Relaxed structures from a DFT study of interstitial Ge at the Lomer edge dislocation in Si (Fd-3m)

They can include metastable forms and reference structures, such as a clean host or a free molecule. Learned potentials proposed many of the starting structures, and made any amorphous part.

The defect in the dipole's cell (GeSi560, charge -1, net moment 1 μB), relaxed in r2SCAN:
561
Lattice="19.118 -19.3038 -1.9265 19.1181 19.3038 1.9234 0 0 15.3992" pbc="T T T"
Si 19.225 -17.234 0.003
Si 21.236 -15.857 0
Si 17.449 -15.785 0.023
Si 15.894 -11.679 -0.001
Si 19.636 -11.726 0.001
Si 23.469 -11.73 -0.001
Si 12.125 -11.564 -0.002
Si 25.443 -10.368 0
Si 14.046 -10.297 -0.001
Si 17.782 -10.317 0
Si 21.554 -10.337 0
Si 8.272 -6.477 0
Si 12.108 -6.476 0
Si 15.813 -6.313 0
Si 19.508 -6.196 0.001
Si 23.36 -6.177 0.006
Si 27.286 -6.079 0.02
Si 31.251 -6.018 -0.025
Si 10.19 -5.24 0
Si 6.492 -5.025 0
Si 13.888 -5.024 0
Si 17.558 -4.814 -0.001
Si 21.363 -4.805 -0.001
Si 25.231 -4.749 0.001
Si 33.34 -4.729 -0.006
Si 29.217 -4.643 -0.017
Si 9.006 -1.245 0
Si 11.385 -1.244 0
Si 5.43 -0.762 0.001
Si 14.965 -0.76 0
Si 1.576 -0.698 0.003
Si 18.829 -0.703 0.001
Si 22.692 -0.662 0.001
Si 26.615 -0.564 -0.022
Si 35.963 -0.645 0.002
Si 32.209 -0.399 0.053
Si 18.865 -18.583 1.923
Si 21.407 -14.487 1.926
Si 17.612 -14.448 1.942
Si 19.555 -13.081 1.933
Si 23.403 -13.13 1.925
Si 15.832 -12.986 1.928
Si 10.191 -9.019 1.924
Si 14.043 -9.014 1.925
Si 17.776 -8.982 1.925
Si 21.543 -8.951 1.927
Si 25.429 -8.948 1.936
Si 29.305 -8.914 1.921
Si 8.261 -7.752 1.925
Si 12.12 -7.75 1.925
Si 15.885 -7.625 1.925
Si 19.616 -7.561 1.925
Si 23.454 -7.572 1.929
Si 27.341 -7.503 1.938
Si 10.194 -3.993 1.925
Si 6.588 -3.724 1.925
Si 13.801 -3.723 1.925
Si 17.377 -3.457 1.924
Si 21.196 -3.433 1.924
Si 25.132 -3.343 1.921
Si 33.495 -3.331 1.918
Ge 29.313 -3.074 1.884
Si 8.507 -2.478 1.925
Si 11.881 -2.478 1.925
Si 4.997 -2.096 1.925
Si 15.393 -2.095 1.924
Si 19.183 -2.049 1.924
Si 23.034 -2.017 1.924
Si 35.598 -2.006 1.919
Si 27.002 -1.874 1.916
Si 31.656 -1.837 1.887
Si 7.95 1.901 1.925
Si 12.447 1.901 1.925
Si 3.958 2.03 1.927
Si 16.443 2.028 1.925
Si 20.299 2.06 1.925
Si 24.094 2.101 1.922
Si 27.628 2.442 1.903
Si 31.023 2.465 1.909
Si 10.198 3.119 1.925
Si 6.058 3.351 1.925
Si 14.34 3.35 1.925
Si 18.285 3.443 1.925
Si 22.112 3.463 1.926
Si 25.713 3.705 1.921
Si 32.936 3.729 1.93
Si 29.318 3.965 1.917
Si 8.258 7.491 1.925
Si 12.13 7.495 1.924
Si 16.035 7.578 1.924
Si 19.879 7.565 1.923
Si 23.618 7.612 1.92
Si 27.382 7.735 1.921
Si 10.191 8.937 1.924
Si 14.057 8.946 1.924
Si 17.956 8.962 1.924
Si 21.73 8.979 1.921
Si 25.46 9.002 1.922
Si 29.311 9.004 1.922
Si 23.684 12.99 1.924
Si 16.113 13.145 1.924
Si 19.981 13.111 1.924
Si 18.124 14.508 1.921
Si 21.936 14.489 1.923
Si 34.605 2.178 1.971
Si 19.211 -17.241 3.848
Si 21.226 -15.862 3.847
Si 17.409 -15.824 3.849
Si 12.12 -11.564 3.85
Si 14.043 -10.297 3.85
Si 8.274 -6.477 3.85
Si 12.112 -6.475 3.849
Si 15.821 -6.311 3.85
Si 19.523 -6.192 3.849
Si 23.39 -6.163 3.849
Si 27.346 -6.03 3.847
Si 31.276 -6.024 3.847
Si 10.192 -5.239 3.85
Si 6.492 -5.026 3.85
Si 13.894 -5.024 3.849
Si 17.57 -4.814 3.848
Si 21.386 -4.803 3.848
Si 25.28 -4.736 3.847
Si 33.344 -4.728 3.844
Si 9.005 -1.244 3.849
Si 11.385 -1.244 3.85
Si 14.972 -0.761 3.849
Si 18.841 -0.705 3.849
Si 22.714 -0.664 3.849
Si 35.92 -0.656 3.847
Si 26.652 -0.538 3.85
Si 31.992 -0.526 3.844
Si 7.553 0.549 3.849
Si 12.839 0.549 3.849
Si 3.616 0.674 3.85
Si 16.778 0.674 3.849
Si 20.651 0.715 3.849
Si 28.13 1.237 3.844
Si 30.516 1.248 3.842
Si 10.198 4.581 3.85
Si 14.216 4.749 3.849
Si 18.108 4.814 3.849
Si 21.924 4.819 3.849
Si 25.612 5.01 3.845
Si 29.314 5.221 3.839
Si 12.157 6.047 3.849
Si 16.108 6.176 3.849
Si 19.975 6.2 3.849
Si 23.685 6.302 3.847
Si 27.395 6.46 3.846
Si 31.23 6.466 3.847
Si 21.727 10.316 3.847
Si 25.458 10.286 3.848
Si 14.052 10.387 3.846
Si 17.956 10.352 3.849
Si 16.041 11.742 3.848
Si 19.884 11.741 3.848
Si 23.617 11.676 3.848
Si 12.123 11.844 3.838
Si 22.129 15.845 3.849
Si 18.312 15.875 3.848
Si 20.327 17.259 3.847
Si 15.894 -11.673 3.85
Si 19.643 -11.716 3.851
Si 23.469 -11.733 3.853
Si 25.443 -10.373 3.856
Si 17.783 -10.314 3.85
Si 21.559 -10.332 3.852
Si 29.316 -4.568 3.857
Si 5.42 -0.763 3.85
Si 1.554 -0.703 3.85
Si 24.521 0.772 3.85
Si 34.127 0.794 3.851
Si 6.179 4.748 3.85
Si 33.022 5.03 3.85
Si 8.237 6.045 3.85
Si 18.863 -18.584 5.773
Si 17.61 -14.451 5.756
Si 21.403 -14.493 5.771
Si 19.552 -13.086 5.764
Si 23.398 -13.138 5.771
Si 15.83 -12.988 5.77
Si 10.192 -9.018 5.776
Si 14.045 -9.012 5.774
Si 17.781 -8.98 5.775
Si 21.553 -8.945 5.774
Si 25.448 -8.928 5.774
Si 29.313 -8.912 5.772
Si 8.262 -7.752 5.775
Si 12.122 -7.75 5.775
Si 15.888 -7.624 5.774
Si 19.623 -7.558 5.774
Si 23.468 -7.562 5.773
Si 27.373 -7.471 5.775
Si 10.194 -3.993 5.774
Si 6.586 -3.723 5.774
Si 13.803 -3.722 5.774
Si 17.383 -3.457 5.773
Si 21.209 -3.432 5.773
Si 25.157 -3.339 5.773
Si 33.471 -3.334 5.773
Si 29.315 -3.105 5.778
Si 8.506 -2.478 5.774
Si 11.882 -2.478 5.774
Si 4.992 -2.097 5.774
Si 15.397 -2.096 5.773
Si 19.192 -2.05 5.773
Si 23.05 -2.017 5.773
Si 35.579 -2.011 5.772
Si 27.053 -1.892 5.772
Si 31.582 -1.88 5.772
Si 7.947 1.9 5.774
Si 12.448 1.9 5.774
Si 3.949 2.027 5.774
Si 16.446 2.028 5.774
Si 20.304 2.059 5.773
Si 24.1 2.1 5.776
Si 34.542 2.118 5.775
Si 27.633 2.466 5.772
Si 31.008 2.473 5.773
Si 10.198 3.118 5.774
Si 6.053 3.349 5.774
Si 14.342 3.35 5.774
Si 18.288 3.442 5.774
Si 22.115 3.463 5.775
Si 25.709 3.712 5.773
Si 32.928 3.725 5.773
Si 29.317 3.987 5.773
Si 8.261 7.493 5.775
Si 12.131 7.496 5.774
Si 16.034 7.58 5.773
Si 19.877 7.566 5.774
Si 23.615 7.615 5.773
Si 27.382 7.734 5.773
Si 10.195 8.941 5.773
Si 14.056 8.949 5.772
Si 17.956 8.962 5.774
Si 21.727 8.981 5.773
Si 25.46 9.001 5.773
Si 29.309 9.007 5.773
Si 23.684 12.99 5.773
Si 16.115 13.145 5.773
Si 19.981 13.109 5.774
Si 18.121 14.503 5.773
Si 21.934 14.488 5.773
Si 19.223 -17.236 7.694
Si 21.234 -15.86 7.696
Si 17.445 -15.79 7.674
Si 15.893 -11.68 7.698
Si 19.635 -11.729 7.693
Si 23.466 -11.736 7.691
Si 12.125 -11.565 7.701
Si 25.44 -10.377 7.688
Si 14.046 -10.298 7.698
Si 17.781 -10.319 7.697
Si 21.552 -10.341 7.693
Si 8.274 -6.476 7.7
Si 12.112 -6.474 7.699
Si 15.821 -6.311 7.698
Si 19.524 -6.191 7.697
Si 23.391 -6.163 7.697
Si 27.348 -6.025 7.702
Si 31.274 -6.019 7.701
Si 10.192 -5.239 7.699
Si 6.492 -5.025 7.699
Si 13.894 -5.024 7.699
Si 17.571 -4.814 7.698
Si 21.387 -4.803 7.698
Si 25.281 -4.736 7.698
Si 33.343 -4.729 7.7
Si 29.316 -4.549 7.718
Si 9.005 -1.244 7.698
Si 11.385 -1.244 7.699
Si 5.419 -0.763 7.699
Si 14.972 -0.761 7.698
Si 1.552 -0.703 7.699
Si 18.842 -0.705 7.697
Si 22.716 -0.664 7.698
Si 35.918 -0.657 7.696
Si 26.664 -0.547 7.701
Si 31.979 -0.536 7.708
Si 7.553 0.549 7.699
Si 12.839 0.549 7.698
Si 3.615 0.674 7.699
Si 16.779 0.673 7.698
Si 20.652 0.715 7.698
Si 24.527 0.766 7.699
Si 34.12 0.788 7.697
Si 28.131 1.237 7.701
Si 30.516 1.248 7.704
Si 10.198 4.58 7.698
Si 6.179 4.747 7.698
Si 14.216 4.749 7.698
Si 18.107 4.814 7.698
Si 21.924 4.819 7.698
Si 25.612 5.01 7.701
Si 33.021 5.029 7.696
Si 29.313 5.221 7.708
Si 8.238 6.043 7.698
Si 12.157 6.047 7.698
Si 16.108 6.177 7.698
Si 19.974 6.199 7.698
Si 23.685 6.302 7.699
Si 27.395 6.46 7.7
Si 31.229 6.466 7.699
Si 21.727 10.316 7.699
Si 25.459 10.286 7.698
Si 14.059 10.381 7.7
Si 17.957 10.352 7.699
Si 16.042 11.743 7.699
Si 19.885 11.741 7.699
Si 23.617 11.676 7.698
Si 12.134 11.835 7.701
Si 22.123 15.845 7.698
Si 18.299 15.874 7.698
Si 20.317 17.256 7.698
Si 18.889 -18.579 9.622
Si 17.607 -14.458 9.617
Si 21.407 -14.489 9.621
Si 19.55 -13.088 9.62
Si 23.402 -13.132 9.62
Si 15.83 -12.992 9.624
Si 10.192 -9.019 9.624
Si 14.044 -9.014 9.623
Si 17.776 -8.985 9.621
Si 21.541 -8.956 9.617
Si 25.427 -8.951 9.608
Si 29.304 -8.915 9.622
Si 8.262 -7.752 9.624
Si 12.121 -7.751 9.623
Si 15.885 -7.625 9.622
Si 19.616 -7.562 9.62
Si 23.452 -7.575 9.614
Si 27.339 -7.506 9.604
Si 10.194 -3.993 9.624
Si 6.587 -3.723 9.624
Si 13.802 -3.722 9.623
Si 17.379 -3.457 9.622
Si 21.201 -3.433 9.622
Si 25.145 -3.342 9.623
Si 33.481 -3.331 9.626
Si 8.506 -2.477 9.623
Si 11.882 -2.478 9.623
Si 4.995 -2.096 9.625
Si 15.394 -2.095 9.623
Si 19.186 -2.049 9.622
Si 23.041 -2.018 9.622
Si 35.589 -2.007 9.624
Si 27.043 -1.897 9.629
Si 7.95 1.9 9.623
Si 12.447 1.9 9.623
Si 3.957 2.029 9.622
Si 16.444 2.028 9.622
Si 20.299 2.06 9.621
Si 24.096 2.099 9.624
Si 34.601 2.173 9.574
Si 27.627 2.441 9.642
Si 31.022 2.464 9.638
Si 10.199 3.118 9.623
Si 6.057 3.349 9.622
Si 14.341 3.35 9.623
Si 18.285 3.443 9.622
Si 22.113 3.462 9.621
Si 25.712 3.704 9.625
Si 32.935 3.727 9.616
Si 29.318 3.964 9.629
Si 8.26 7.491 9.622
Si 12.131 7.495 9.623
Si 16.036 7.578 9.624
Si 19.879 7.565 9.623
Si 23.619 7.612 9.626
Si 27.382 7.735 9.625
Si 10.195 8.939 9.623
Si 14.058 8.947 9.626
Si 17.957 8.961 9.623
Si 21.73 8.978 9.624
Si 25.46 9.001 9.624
Si 29.311 9.004 9.624
Si 23.684 12.99 9.622
Si 16.115 13.145 9.624
Si 19.981 13.11 9.623
Si 18.12 14.503 9.624
Si 21.934 14.488 9.623
Si 29.31 -3.091 9.656
Si 31.612 -1.862 9.658
Si 19.227 -17.234 11.548
Si 21.237 -15.857 11.547
Si 17.437 -15.802 11.547
Si 15.895 -11.68 11.548
Si 19.636 -11.728 11.547
Si 23.468 -11.732 11.545
Si 12.126 -11.566 11.549
Si 25.442 -10.37 11.543
Si 14.047 -10.298 11.548
Si 17.782 -10.317 11.548
Si 21.553 -10.338 11.546
Si 8.272 -6.477 11.549
Si 12.109 -6.476 11.548
Si 15.814 -6.313 11.547
Si 19.508 -6.197 11.544
Si 23.36 -6.179 11.536
Si 27.287 -6.078 11.517
Si 10.19 -5.239 11.548
Si 6.492 -5.025 11.549
Si 13.889 -5.024 11.548
Si 17.559 -4.814 11.547
Si 21.364 -4.806 11.545
Si 25.232 -4.751 11.541
Si 33.339 -4.729 11.548
Si 29.216 -4.629 11.521
Si 9.006 -1.245 11.548
Si 11.385 -1.244 11.548
Si 5.429 -0.762 11.548
Si 14.966 -0.76 11.546
Si 1.574 -0.699 11.546
Si 18.83 -0.703 11.545
Si 22.693 -0.662 11.544
Si 35.959 -0.646 11.54
Si 32.193 -0.413 11.487
Si 12.836 0.55 11.548
Si 7.558 0.55 11.548
Si 3.629 0.677 11.548
Si 16.772 0.675 11.546
Si 20.641 0.716 11.545
Si 24.513 0.763 11.544
Si 34.236 0.881 11.489
Si 10.198 4.58 11.548
Si 6.179 4.747 11.547
Si 14.217 4.748 11.548
Si 18.11 4.812 11.548
Si 21.926 4.816 11.547
Si 33.023 5.019 11.548
Si 29.317 5.219 11.549
Si 8.237 6.044 11.547
Si 12.157 6.046 11.548
Si 16.11 6.174 11.548
Si 19.976 6.198 11.548
Si 27.398 6.457 11.549
Si 31.235 6.462 11.548
Si 21.727 10.317 11.548
Si 25.458 10.287 11.548
Si 17.956 10.351 11.548
Si 16.041 11.741 11.549
Si 19.884 11.741 11.548
Si 23.617 11.677 11.547
Si 22.127 15.846 11.548
Si 18.305 15.876 11.548
Si 20.323 17.258 11.548
Si 31.249 -6.015 11.561
Si 26.625 -0.572 11.561
Si 28.151 1.173 11.554
Si 30.532 1.197 11.559
Si 25.62 5.001 11.554
Si 23.692 6.295 11.551
Si 14.052 10.385 11.551
Si 12.124 11.842 11.557
Si 29.81 -1.247 13.447
Si 18.891 -18.578 13.474
Si 17.607 -14.458 13.477
Si 21.407 -14.488 13.473
Si 19.55 -13.088 13.474
Si 23.403 -13.13 13.473
Si 15.831 -12.991 13.473
Si 10.192 -9.018 13.473
Si 14.045 -9.014 13.473
Si 17.777 -8.983 13.473
Si 21.544 -8.951 13.472
Si 25.433 -8.94 13.47
Si 29.301 -8.918 13.471
Si 8.262 -7.752 13.474
Si 12.121 -7.75 13.473
Si 15.886 -7.624 13.473
Si 19.617 -7.559 13.472
Si 23.455 -7.567 13.471
Si 27.349 -7.491 13.469
Si 10.191 -3.995 13.474
Si 6.593 -3.725 13.474
Si 13.79 -3.725 13.473
Si 17.345 -3.461 13.473
Si 21.119 -3.443 13.472
Si 24.934 -3.377 13.471
Si 33.615 -3.352 13.471
Si 28.803 -3.311 13.458
Si 8.509 -2.477 13.473
Si 11.875 -2.479 13.474
Si 5.008 -2.095 13.474
Si 15.374 -2.094 13.473
Si 19.139 -2.05 13.473
Si 22.925 -2.023 13.472
Si 26.784 -1.991 13.471
Si 35.66 -2.006 13.471
Si 32.08 -1.622 13.476
Si 7.951 1.901 13.474
Si 12.447 1.901 13.473
Si 3.959 2.03 13.474
Si 16.444 2.028 13.473
Si 20.303 2.059 13.473
Si 24.097 2.097 13.47
Si 34.592 2.154 13.469
Si 27.658 2.427 13.473
Si 31.015 2.455 13.473
Si 10.199 3.119 13.473
Si 14.341 3.35 13.473
Si 6.058 3.351 13.473
Si 18.287 3.442 13.473
Si 22.116 3.462 13.472
Si 25.731 3.684 13.473
Si 32.933 3.715 13.472
Si 29.326 3.97 13.473
Si 8.258 7.49 13.472
Si 12.13 7.494 13.473
Si 16.036 7.577 13.473
Si 19.879 7.565 13.473
Si 23.617 7.614 13.473
Si 27.383 7.735 13.473
Si 10.191 8.936 13.472
Si 14.057 8.944 13.472
Si 17.957 8.961 13.473
Si 21.729 8.98 13.473
Si 25.461 9.001 13.473
Si 29.312 9.004 13.472
Si 23.684 12.991 13.472
Si 16.112 13.145 13.472
Si 19.981 13.111 13.472
Si 18.123 14.507 13.475
Si 21.936 14.489 13.473
Si 7.558 0.55 15.399
Si 12.836 0.55 15.399
Si 3.63 0.678 15.401
Si 16.771 0.675 15.399
Si 20.64 0.716 15.4
Si 24.508 0.768 15.397
Si 28.152 1.172 15.391
Si 30.534 1.199 15.388
Si 10.197 4.58 15.399
Si 6.179 4.748 15.399
Si 14.216 4.748 15.399
Si 18.109 4.813 15.398
Si 21.927 4.816 15.398
Si 25.62 5.001 15.392
Si 33.024 5.019 15.397
Si 29.318 5.219 15.397
Si 8.236 6.044 15.398
Si 12.157 6.046 15.398
Si 16.109 6.175 15.398
Si 19.976 6.198 15.398
Si 23.691 6.296 15.394
Si 27.398 6.457 15.397
Si 31.235 6.462 15.397
Si 21.726 10.317 15.397
Si 25.458 10.287 15.397
Si 14.056 10.379 15.396
Si 17.956 10.353 15.398
Si 16.039 11.742 15.398
Si 19.883 11.743 15.398
Si 23.616 11.677 15.397
Si 12.125 11.824 15.395
Si 22.149 15.845 15.398
Si 18.36 15.88 15.398
Si 20.358 17.263 15.398
Si 34.247 0.889 15.452
